Computed values

DFT-HSE06 predicts that Ag2HgGeS4 (I-42m) (elements: Ag and Hg) has a minimum Ag/Hg site-exchange energy of 0.20 eV.